First-principles data

* Cs3Rb3CoO4 in P6_3mc, #186: r²SCAN total magnetic moment per atom 0.00 μ_B/atom
* Eu10Ru6Ga3Al in R3: PBE+U total magnetic moment per atom 3.49 μ_B/atom